Calculated properties

Formula	Symmetry	Case	Theory	Remark	Result
tetragonal strontium manganese antimonide (SrMnSb₂)	P4/nmm	-	r²SCAN+DMFT at 600 K with a fixed double counting	with mostly assumed scattering	paramagnetic DMFT electronic thermal conductivity at 600 K 30.9 W/(m·K)
hexagonal Li-Sr-Al compound Li₅Sr₂Al₅	P-6m2	spin-orbit: if heavy	r²SCAN with the coupling to phonons	-	Sommerfeld constant from r2SCAN with any spin-orbit coupling correction included 10.31 mJ/(mol K²)